When NaLiCuF₆ in P312 is calculated with SevenNet-0 (machine-learned potential) (remark: doubtful: the cell is unstable against strain in DFT), the G_Hill is 12.96 GPa, the Young's modulus (Voigt–Reuss–Hill average) is 34.25 GPa, the elastic stiffness constant C11 is 54.57 GPa, the elastic stiffness constant C12 is 27.04 GPa, the elastic stiffness constant C13 is 24.95 GPa and the elastic stiffness constant C33 is 34.34 GPa.

When LiSrSb in P4/nmm is calculated with HSE06, the G_Hill is 25.66 GPa, the Young's modulus (Voigt–Reuss–Hill average) is 62.03 GPa, the elastic stiffness constant C11 is 76.86 GPa, the elastic stiffness constant C12 is 13.65 GPa, the elastic stiffness constant C13 is 23.59 GPa and the elastic stiffness constant C33 is 47.89 GPa.

We ran PET-OMAD-S (machine-learned potential) on Nb₁₁Mo in Cmmm and found that its G_Hill is 27.87 GPa, its Young's modulus (Voigt–Reuss–Hill average) is 78.88 GPa, its Poisson's ratio from the Hill-averaged bulk and shear moduli is 0.415, its isotropic aggregate V_P is 4.639 km/s, its speed of sound (shear waves, polycrystal) is 1.767 km/s and its θ_D^el is 230.6 K.

We ran PET-OMat-S (machine-learned potential) on Ti₅NbCo₄ in P4/mmm and found that its G_Hill is 49.34 GPa, its Young's modulus (Voigt–Reuss–Hill average) is 133.3 GPa, its elastic stiffness constant C11 is 210.5 GPa, its elastic stiffness constant C12 is 132.1 GPa, its elastic stiffness constant C13 is 119.5 GPa and its elastic stiffness constant C33 is 183.5 GPa.

When Hf₂Ta₃Sb₄ in Cm is calculated with PET-MAD-S 1.6 (machine-learned potential), the G_Hill is 50.70 GPa, the Young's modulus (Voigt–Reuss–Hill average) is 131.2 GPa, the highest phonon frequency at q = 0 for the cell used in the calculation is 207.8 1/cm, the mixing enthalpy with respect to I4/m Hf₅Sb₄ and I4/m Ta₅Sb₄ is 39.42 meV/atom, the Poisson's ratio from the Hill-averaged bulk and shear moduli is 0.293 and the isotropic aggregate V_P is 3.864 km/s.

We ran SevenNet-l3i5 (machine-learned potential) on Hf6NO in R-3 and found that its G_Hill is 47.43 GPa, its Young's modulus (Voigt–Reuss–Hill average) is 128.3 GPa, its elastic stiffness constant C11 is 198.9 GPa, its elastic stiffness constant C12 is 103.2 GPa, its elastic stiffness constant C13 is 118.3 GPa and its elastic stiffness constant C33 is 245.2 GPa.

We ran MACE-MPA-0+D3(BJ) (machine-learned potential) on Y6S3Te5Se in Cm and found that its G_Hill is 11.18 GPa, its Young's modulus (Voigt–Reuss–Hill average) is 29.14 GPa, its highest phonon frequency at q = 0 for the cell used in the calculation is 267.7 1/cm, its mixing enthalpy with respect to R3m Y₂SSe₂ and R3m Y₂STe₂ is 11.54 meV/atom and its Poisson's ratio from the Hill-averaged bulk and shear moduli is 0.303.

When Fe2PtCo5Ni in Cm is calculated with MACE-MPA-0 (machine-learned potential), the G_Hill is 86.13 GPa, the Young's modulus (Voigt–Reuss–Hill average) is 224.9 GPa, the highest phonon frequency at q = 0 for the cell used in the calculation is 229.8 1/cm, the mixing enthalpy with respect to C2/m Fe₂PtNi₆ and C2/m Fe₂PtCo₆ is 2.433 meV/atom, the Poisson's ratio from the Hill-averaged bulk and shear moduli is 0.305 and the isotropic aggregate V_P is 5.468 km/s.